{"compound": "V4Co4SiGe3", "space_group": "P-43m", "method": "DFT-HSE06", "enthalpy of mixing ΔH_mix from the F-43m end members VCoGe and VCoSi [meV per atom]": 0.941, "reciprocal of the direction-averaged inverse hole effective mass [m₀]": 1.195}